{"compound": "CsLi₂Sb", "space_group": "Fm-3m", "method": "HSE12", "electron band mass [m_e]": 0.37}
{"compound": "Mo₃S₂SeTe₃", "space_group": "Cm", "method": "rVV10", "remark": "doubtful", "electron band mass [m_e]": 0.63}
{"compound": "Al5P2As3", "space_group": "R3m", "method": "r2SCAN+rVV10", "electron band mass [m_e]": 0.32}
{"compound": "Cs₆Te₂SeS", "space_group": "P3", "method": "r2SCAN meta-GGA", "remark": "doubtful", "electron band mass [m_e]": 0.61}
{"compound": "Hf2N2Te", "space_group": "Immm", "method": "DFT (PBEsol)", "remark": "doubtful", "electron band mass [m_e]": 0.32}
{"compound": "Be₃CdSeTe₃", "space_group": "R3m", "method": "DFT (PBEsol)", "electron band mass [m_e]": 0.36}
{"compound": "Ba₂PSbO₆", "space_group": "Fm-3m", "method": "DFT (PBEsol)", "electron band mass [m_e]": 0.39}
{"compound": "CdZn₄SSe₄", "space_group": "R3m", "method": "vdW-DF3-opt1", "electron band mass [m_e]": 0.08}
{"compound": "AlIn₃S₆", "space_group": "Cm", "method": "TASK", "electron band mass [m_e]": 0.44}
{"compound": "CuBSSe", "space_group": "I2₁2₁2₁", "method": "DFT (PBEsol)", "remark": "doubtful: two programs disagree under PBEsol", "electron band mass [m_e]": 0.39}
{"compound": "Na2InAlSeS3", "space_group": "P1", "method": "r2SCAN meta-GGA", "electron band mass [m_e]": 0.32}
{"compound": "YScInN₃", "space_group": "P2/m", "method": "DFT (PBEsol)", "remark": "doubtful", "electron band mass [m_e]": 0.46}
{"compound": "ScBi₃S₆", "space_group": "R-3", "method": "DFT-LDA", "electron band mass [m_e]": 0.41}
{"compound": "LuMoN₃", "space_group": "Ama2", "method": "r2SCAN meta-GGA", "electron band mass [m_e]": 1.04}
{"compound": "MgHgSeTe", "space_group": "R3m", "method": "BEEF-vdW", "remark": "doubtful: the gap is so narrow that the bands may be inverted", "electron band mass [m_e]": 0.04}
{"compound": "Al₈Sb₅As₃", "space_group": "R3", "method": "r2SCAN+D4", "electron band mass [m_e]": 0.06}
{"compound": "CsGaNH", "space_group": "P3m1", "method": "TASK", "electron band mass [m_e]": 0.45}
{"compound": "CsKS₂", "space_group": "Imm2", "method": "DFT (PBEsol)", "electron band mass [m_e]": 0.73}
{"compound": "Ga₂GeS", "space_group": "I-42d", "method": "GAM", "remark": "doubtful: the gap is so narrow that the bands may be inverted", "electron band mass [m_e]": 0.03}
{"compound": "Pb2Cd2S3Se", "space_group": "R-3m", "method": "r2SCAN meta-GGA", "electron band mass [m_e]": 0.22}
{"compound": "Al3GaP2Bi2", "space_group": "C2", "method": "DFT (PBEsol)", "electron band mass [m_e]": 0.07}
{"compound": "MgTiO₃ (magnesium titanate)", "space_group": "Cmcm", "method": "DFT (PBEsol)", "electron band mass [m_e]": 1.10}
{"compound": "Mg₃GeC₂N₆", "space_group": "C2/m", "method": "revTPSS", "electron band mass [m_e]": 0.63}
{"compound": "HfZrGe2O8", "space_group": "I-4", "method": "DFT (PBEsol)", "electron band mass [m_e]": 0.84}
{"compound": "TiSi₃C₄", "space_group": "P-4m2", "method": "mBEEF", "remark": "doubtful", "electron band mass [m_e]": 0.38}
{"compound": "CdMgZn₂Te₄", "space_group": "I-4", "method": "DFT-LDA", "electron band mass [m_e]": 0.09}
{"compound": "Al₃PAsSb", "space_group": "Cm", "method": "r2SCAN meta-GGA", "electron band mass [m_e]": 0.33}
{"compound": "Ag₂CdGeCl₆", "space_group": "R3", "method": "WC", "electron band mass [m_e]": 0.99}
{"compound": "MgZn₅Se₄Te₂", "space_group": "P31m", "method": "r2SCAN+D3(BJ)", "electron band mass [m_e]": 0.16}
{"compound": "Cu₂InAlS₄", "space_group": "I-42m", "method": "DFT (PBEsol)", "electron band mass [m_e]": 0.13}
{"compound": "CaSr₃S₄", "space_group": "P4/mmm", "method": "DFT (PBEsol)", "remark": "doubtful", "electron band mass [m_e]": 0.40}
{"compound": "CaMg₂Se₃", "space_group": "P-3m1", "method": "TASK", "electron band mass [m_e]": 0.47}